| Formula | Space group | Case | Functional | DOS near EF (about ±0.4 eV) [states/eV per atom] |
|---|---|---|---|---|
| Mg2Rh5AlB2 | P4/mbm | Ni substituting for Rh (4-fold site), 10% Ni | DFT (LDA) | 0.291 |
| Y2Ni4CuAs3 | P-4m2 | neutral Ni vacancy (site 2 of 3), 30-atom cell | r2SCAN+rVV10 | 0.513 |
| Pb2AsI | R3m | neutral As interstitial, 28-atom cell | DFT-PBEsol | 0.238 |
| Au3Cu3Y8Zn2 | No. 139 | - | rev-vdW-DF2 | 0.734 |